DFT results

| Formula | Symmetry | Functional | Average interband contribution to Im(ε) in the 800–2500 nm range |
|---|---|---|---|
| Sc3CoAl3Si2 | P-62m | r2SCAN meta-GGA | 17 |
| SrNi4Ge6 | #121 | r2SCAN meta-GGA | 36 |
| TmNiIn | #189 | r2SCAN meta-GGA | 28 |
| Sc2TiCo3 | #65 | r2SCAN meta-GGA | 11 |
| LaEuH5 | #109 | r2SCAN meta-GGA | 3.9 |
| YTaFe2 | #123 | r2SCAN meta-GGA | 32 |
| Er5NiPb3 | #193 | r2SCAN meta-GGA | 29 |
| Sc5PTe4 | #166 | r2SCAN meta-GGA | 12 |
| Y2Ir4AlSn3 | #115 | r2SCAN meta-GGA | 31 |
| Ni2PtZn | I4/mmm | r2SCAN meta-GGA | 46 |
| Sc8AsP3Te4 | R-3m | r2SCAN meta-GGA | 4.1 |
| MoMnPt2 | #123 | r2SCAN meta-GGA | 52 |
| VMoB2 | #38 | r2SCAN meta-GGA | 35 |
| Pd3AuGa4 | #146 | r2SCAN meta-GGA | 23 |
| Ti3MnC2As2 | P3m1 | r2SCAN meta-GGA | 35 |
| Y3Cu2Al7 | R-3m | r2SCAN meta-GGA | 28 |
| La3Pt8Zn | #160 | r2SCAN meta-GGA | 35 |
| YGaAl | #12 | r2SCAN meta-GGA | 31 |
| Sc2Ni2Pt | #127 | r2SCAN meta-GGA | 38 |
| BaIrSi | #64 | r2SCAN meta-GGA | 22 |
| Rh2PtCu | #119 | r2SCAN meta-GGA | 83 |
| NiPdAu | #129 | r2SCAN meta-GGA | 42 |
| IrPdAs | P4/nmm | r2SCAN meta-GGA | 17 |
| ScRh2Ge | #63 | r2SCAN meta-GGA | 23 |